First-principles data

| Formula | Symmetry | Case | Method | Result |
|---|---|---|---|---|
| Mg2MnO3 | I4/mmm | - | r²SCAN+U | density 4.22 g/cm³; energy above competing phases 30 meV/atom |
| Cs2CuSb | Cmcm | temperature: 600, doping: 20 | r²SCAN's bands with HSE06's correction to the gap (with spin-orbit coupling) | calculated band gap with spin-orbit coupling, negative for an overlap 1.83 eV |